| Compound | Space group | System | Functional | Result |
|---|---|---|---|---|
| ordered Si₀.₅Ge₀.₂₅Sn₀.₂₅ | P-4m2, #115 | +1% biaxial strain in the (110) plane, other dimensions held | PET-MAD-S 1.6 (machine-learned potential) | lowest optical phonon at the zone centre (negative if imaginary) 89.71 cm⁻¹ |
| CrS₂ | - | freestanding sheet | PBEsol | computed smallest direct gap 0.966 eV |
| ScAg₂Mg | Fm-3m, #225 | -3.6% biaxial strain in the (110) plane | PBEsol | volume 17.5 Å³/atom |
| Rb₂CaHfSe₄ | C2/m, #12 | +3.6% uniaxial strain along [100] | GW (G₀W₀@PBE) | computed band gap 2.05 eV |
| Pt₂Si₃ | P6₃/mmc, #194 | -0.75% biaxial strain in the (0001) plane | revPBE | density of states within about 0.2 eV of the Fermi level 0.307 states/eV per atom; energy relative to the unstrained cell 1.842 meV/atom; mean in-plane stress, positive in tension -2.358 GPa |
| MnFe₂Co₂Ni₇ | Pmmm, #47 | -1% biaxial strain in the (001) plane | PET-OMat-S (machine-learned potential) | volume 11.0 Å³/atom |
| YGa₅N₆ | P2/m, #10 | - | LAK | mean electron mass 0.22 m_e |
| MoSSe | P-6m2, #187 | - | vdW-DF-cx | volume 18.7 Å³/atom |